DFT results

orthorhombic Ga1 Sc1 Se5 Sr2 (space group Cmc21), temp. 600 K by r²SCAN+rVV10 -> κL ∥ a (within one 100 nm grain) 1.7 W/m·K, phonon thermal conductivity in the b direction inside one 100 nm grain 0.54 W/m·K, κL along c in a single 100 nm grain 0.72 W/m·K